compound & case & theory & remark & result \\
\hline
amorphous HfO2 with 6.7 OH per nm² & F atom (bonded to W, and to Hf of the surface) of intact adsorbed WF6, coverage 0.84 per nm² & r²SCAN on r²SCAN+rVV10 geometries & one small patch, and a learned potential made the glass; partly dissociated, with a bond stretched by over 18%; a bond of the surface opens & Q$_{Bader}$ of F (ground state) -0.73 e; final-state Bader charge of F, including the core-hole charge -0.02 e; number of electrons gained by the adsorbate on core-hole formation from Bader analysis, which overestimates the charge transfer 0.16 \\
normal spinel magnesium aluminium oxide & As interstitial defect (As$_\text{i}$) & HSE06 hybrid DFT & a lower state may be missing; this method missed its lab check & most positive thermodynamically stable charge state 5 e \\
4H-carborundum & substitutional Zn impurity at the Si site (Zn$_\text{Si}$), 4H polytype, charge +1, spin 3/2, on the hexagonal site of Si, about C3v symmetry, nucleus: Zn with 4 C at 2.06 to 2.08 Å, part of the defect, 2.06 Å from the atom with the most spin & HSE06 hybrid DFT & the isotropic part lacks core polarization & isotropic hyperfine coupling constant of ⁶⁷Zn -49.2 MHz; b(⁶⁷Zn) (hyperfine convention A∥ = a + 2b) 0.01 MHz \\
glassy InGaZnO$_{4}$ & O atom (neighbours Ga at 1.80 Å (which has 4 O), Zn at 1.87 Å (4 O), In at 2.20 Å (6 O); 3.53 Å from the defect) at an O vacancy (charge 0; the missing O was bonded to 1 Ga and 2 Zn; nearest metals Zn at 1.8 Å, Zn at 2.4 Å, Ga at 3.5 Å, Zn at 3.6 Å and Zn at 3.6 Å) & r2SCAN meta-GGA & such values missed their lab check; a learned potential made the glass; it may ionize in a larger cell; includes a lasting rearrangement of the glass & ¹⁷O NMR quadrupolar coupling parameter C_Q 4.17 MHz; EFG tensor asymmetry 0.82 \\
gaseous GeOCl2 & name: dichlorooxogermanium & ωB97M-V//ωB97X-D3(BJ) & - & O 2p component of the MO emptied upon vertical ionization 88 %; Cl 3p component of the MO emptied upon vertical ionization 8 %; r$_{rms}$ (ionized orbital, vertical ionization) 1.2 Å \\
gaseous CF2I⁻ & singlet, anion of: difluoroiodomethyl radical & ωB97X-D3(BJ) & - & zero-point energy E$_{ZP}$ 0.205 eV \\
homonuclear pair of neutral vanadium atoms in isolation & lowest-lying electronic state obtained & scalar-relativistic r²SCAN & - & energy spacing of the two most stable electronic configurations identified at an interatomic distance of 0.2 Å 0.03 eV; energy spacing of the two most stable electronic configurations identified at an interatomic distance of 0.25 Å 0.39 eV; energy spacing of the two most stable electronic configurations identified at an interatomic distance of 0.4 Å 0.52 eV; energy spacing of the two most stable electronic configurations identified at an interatomic distance of 0.45 Å 0.03 eV; energy spacing of the two most stable electronic configurations identified at an interatomic distance of 0.5 Å 0.51 eV; energy spacing of the two most stable electronic configurations identified at an interatomic distance of 0.6 Å 0.81 eV \\
an adlayer of CH3O on Si-terminated Mo3Si(110) & 1.35 nm² cell & r²SCAN+rVV10//rev-vdW-DF2 & not checked against measurements; the surface itself rearranges; at best metastable in rev-vdW-DF2 & adlayer formation energy per adsorbate at 12.6 nm⁻², from CH$_{4}$(g), H$_{2}$O(g) and H$_{2}$(g) 0.91 eV \\
pristine Ru(0001) & reaction CoCp(CO)2 → CoCp(CO)2* (between the inhibitors; CoCp(CO)2 = dicarbonyl(cyclopentadienyl)cobalt) at a full inhibitor layer of (dimethylamino)trimethylsilane (bound by SiMe3(NMe2) → SiC5H14N* + ½ H2; 1.9 per nm²), supercell area of 1.57 nm² & rev-vdW-DF2//r²SCAN+rVV10 & not checked against measurements; the inhibitors move aside, over an unknown barrier; the top may be a constrained point on the way into the layer & E$_{TS}$ relative to the separated reactants 0.69 eV; transition-state energy relative to the adsorbed state 1.02 eV \\
gas-phase dissociative electron attachment e⁻ + AlH(iPr) → AlH⁻ + iPr & - & r²SCAN-D4//ωB97X-D3(BJ) & not checked against measurements & thermochemical threshold at 0 K 1.18 eV \\
Cu$_{2}$O(100) with bridging OH at an areal density of 5.6/nm², standing in for copper's native oxide & reaction [C4H10O3P]* + Ru(tmm)(CO)3 → [C4H10O3P]Ru(tmm)(CO)2* + CO (Ru(tmm)(CO)3 = tricarbonyl(trimethylenemethane)ruthenium) at a full inhibitor layer of butylphosphonic acid (bound by BuPO3H2 + OH* → PC4H10O3* + H2O; 5.6 per nm²), less one molecule per cell,, A = 1.43 nm², P = 10 Pa & transition-state theory on HSE06-D3(BJ)//r²SCAN+rVV10 & not checked against measurements; from a constrained structure, not a true saddle; other bonds change too; the final products' energy is unknown; the reference layer relaxed to a lower form; with estimated vibrations & log10 of the net turnover frequency in s⁻¹ at 150 °C, neglecting competing reactions -52.4; log10 of the net turnover frequency in s⁻¹ at 250 °C, neglecting competing reactions -42.6; log10 of the net turnover frequency in s⁻¹ at 350 °C, neglecting competing reactions -36.0 \\
N$_{2}$H$_{4}$/Ni(111) & - & detailed balance with unit sticking on optB88-vdW//rev-vdW-DF2 & the same calculation in rev-vdW-DF2 missed its lab check on binding energies & log10(k$_{des}$/s⁻¹) at 200 °C 4.3; log10(k$_{des}$/s⁻¹) at 300 °C 6.5; log10(k$_{des}$/s⁻¹) at 400 °C 8.0 \\